Calculated properties

| compound | symmetry | case | functional | remark | result |
|---|---|---|---|---|---|
| PdAuSnBi | P3m1, trigonal | neutral point defect Pd<sub>Au</sub>, cell size N<sub>atoms</sub> = 36 | GGA-PBEsol | - | near-Fermi-level density of states (DOS, window half-width ≈ 0.4 eV) 0.464 states/eV per atom |
| Mg<sub>4</sub>Pd<sub>5</sub>Bi<sub>4</sub> | R3m, rhombohedral | point defect In<sub>Mg</sub> (13-fold site), x_In = 25% | HISS | - | near-Fermi-level density of states (DOS, window half-width ≈ 0.4 eV) 0.266 states/eV per atom |
| Ti<sub>4</sub>Co<sub>7</sub>Ge<sub>6</sub> | Im-3m, cubic | - | optB88-vdW | - | near-Fermi-level density of states (DOS, window half-width ≈ 0.4 eV) 0.796 states/eV per atom |
| Ru<sub>5</sub>Co<sub>2</sub> | R-3m, rhombohedral | point defect Ni<sub>Ru</sub> (site 3 of 3), x_Ni = 20% | GGA-PBEsol | - | near-Fermi-level density of states (DOS, window half-width ≈ 0.4 eV) 1.291 states/eV per atom; spin polarization ratio near the Fermi energy -13.02 %; total spin magnetic moment of the cell 2.556 μB; largest local magnetic moment (spin contribution) 1.550 μB |
| Sc2AlSi2 | P4/mbm | neutral B interstitial, 30-atom cell | rVV10 | - | near-Fermi-level density of states (DOS, window half-width ≈ 0.4 eV) 0.399 states/eV per atom |
| Ta6CoSn2 | P31m | Bi substituting for Sn, 1 in 6 | r²SCAN | - | near-Fermi-level density of states (DOS, window half-width ≈ 0.4 eV) 0.592 states/eV per atom |
| CoPtNiAl<sub>3</sub> | P4/mmm, tetragonal | point defect Au<sub>Pt</sub>, 1/8 substitution | r2SCAN+rVV10 | doubtful: the cells may differ in a second way, such as a distortion that only some of them made, so their differences needn't come from the stated change | near-Fermi-level density of states (DOS, window half-width ≈ 0.4 eV) 0.394 states/eV per atom |
| W<sub>8</sub>Cr | I4/mmm, tetragonal | - | BEEF-vdW | - | near-Fermi-level density of states (DOS, window half-width ≈ 0.4 eV) 0.555 states/eV per atom |
| Ga5As3Te3 | Pmm2 | Ge substituting for Ga (next to 3 As and 1 Te), 1 in 15 | GGA-PBEsol | - | near-Fermi-level density of states (DOS, window half-width ≈ 0.4 eV) 0.148 states/eV per atom |
| Hf5Zr2N7 | I4/mmm | Pb substituting for Hf (site 1 of 3), 10% Pb | GGA-PBEsol | - | near-Fermi-level density of states (DOS, window half-width ≈ 0.4 eV) 0.308 states/eV per atom |
| HfZn3Ga3 | R-3m | Pb substituting for Ga, 1 in 12 | r2SCAN+SOC | - | near-Fermi-level density of states (DOS, window half-width ≈ 0.4 eV) 0.241 states/eV per atom |
| Ga<sub>3</sub>BN<sub>2</sub>As<sub>2</sub> | Cm, monoclinic | neutral point defect V<sub>Ga</sub> (site 2 of 3), cell size N<sub>atoms</sub> = 32 | r²SCAN | - | near-Fermi-level density of states (DOS, window half-width ≈ 0.4 eV) 0.183 states/eV per atom |
| VSe<sub>5</sub> | - | point defect Ti<sub>V</sub> in a sheet, 1/6 substitution | GGA-PBEsol | doubtful | near-Fermi-level density of states (DOS, window half-width ≈ 0.4 eV) 0.281 states/eV per atom |
| Au<sub>3</sub>In<sub>4</sub> | C2/m, monoclinic | neutral point defect V<sub>In</sub> (6-fold site), cell size N<sub>atoms</sub> = 28 | HSE | - | near-Fermi-level density of states (DOS, window half-width ≈ 0.4 eV) 0.344 states/eV per atom |
| AlB2-type ZrB<sub>2</sub> | - | point defect Ag<sub>Zr</sub>, 1/8 substitution | GGA-PBEsol | - | near-Fermi-level density of states (DOS, window half-width ≈ 0.4 eV) 0.163 states/eV per atom |
| Zr<sub>2</sub>Ta<sub>2</sub>WC<sub>5</sub> | C2/m, monoclinic | point defect Si<sub>C</sub> (next to 3 Ta and 3 Zr), 1/15 substitution | GGA-PBEsol | - | near-Fermi-level density of states (DOS, window half-width ≈ 0.4 eV) 0.281 states/eV per atom |
| Ni<sub>2</sub>GaGeO<sub>6</sub> | R3, rhombohedral | neutral point defect V<sub>O</sub> (site 1 of 2), cell size N<sub>atoms</sub> = 40 | HSE | - | near-Fermi-level density of states (DOS, window half-width ≈ 0.4 eV) 0.085 states/eV per atom; spin polarization ratio near the Fermi energy 94.63 %; total spin magnetic moment of the cell 12 μB; largest local magnetic moment (spin contribution) 1.698 μB |
| W<sub>2</sub>MoVSe<sub>8</sub> | Pmm2, orthorhombic | point defect Nb<sub>W</sub> (site 2 of 2), 1/4 substitution | rVV10 | - | near-Fermi-level density of states (DOS, window half-width ≈ 0.4 eV) 0.535 states/eV per atom |
| TiV<sub>2</sub>Ir | F-43m, cubic | neutral point defect v<sub>Ir</sub>, cell size N<sub>atoms</sub> = 32 | GGA-PBEsol | - | near-Fermi-level density of states (DOS, window half-width ≈ 0.4 eV) 1.060 states/eV per atom; spin polarization ratio near the Fermi energy -2.39 %; total spin magnetic moment of the cell 1.386 μB; largest local magnetic moment (spin contribution) 0.888 μB |
| SrPtAs | I4<sub>1</sub>md, tetragonal | point defect Y<sub>Sr</sub>, 1/10 substitution | r²SCAN | - | near-Fermi-level density of states (DOS, window half-width ≈ 0.4 eV) 0.365 states/eV per atom |
| quadruple perovskite YFe<sub>4</sub>Cu<sub>3</sub>O<sub>12</sub> | Im-3, cubic | point defect Ir<sub>Fe</sub>, 1/8 substitution | r²SCAN | - | near-Fermi-level density of states (DOS, window half-width ≈ 0.4 eV) 0.244 states/eV per atom; spin polarization ratio near the Fermi energy -33.50 %; total spin magnetic moment of the cell 25.04 μB; largest local magnetic moment (spin contribution) 3.765 μB |
| Mg2Ir5ZnB2 | P4/mbm | Pd substituting for Ir (14-fold site), 1 in 20 | GGA-PBEsol | - | near-Fermi-level density of states (DOS, window half-width ≈ 0.4 eV) 0.361 states/eV per atom |
| Zr<sub>4</sub>NbZn<sub>3</sub> | P4/mmm, tetragonal | - | HSE | - | near-Fermi-level density of states (DOS, window half-width ≈ 0.4 eV) 0.674 states/eV per atom |
| MnCoSn<sub>4</sub> | C2/m, monoclinic | point defect Rh<sub>Co</sub>, 1/4 substitution | vdW-DF2 | doubtful | near-Fermi-level density of states (DOS, window half-width ≈ 0.4 eV) 0.540 states/eV per atom; spin polarization ratio near the Fermi energy -1.38 %; total spin magnetic moment of the cell 0.117 μB; largest local magnetic moment (spin contribution) 3.712 μB |